| formula | case | functional | remark | relative stability of substitutional W (energy above the lowest-energy W state there) [eV] | relative energy of the substitutional W–vacancy pair on Mo sites, referenced to the most stable W state there [eV] | energy of the W interstitial/interstitialcy relative to the lowest-energy W configuration there [eV] |
|---|---|---|---|---|---|---|
| W diffusion along the coincidence interface of Mo(001) with TiN(001) | matched at 8:9 surface cells, rotated by 45°, TiN strained by -0.7% and -0.7% | r²SCAN | this method missed its lab check; an idealized interface | 0.00 | 0.44 | 1.85 |
| W diffusion along the Σ9 (221)[1-10] symmetric tilt grain boundary in bcc Mo | - | r²SCAN | this method missed its lab check | 0.00 | 0.58 | 0.67 |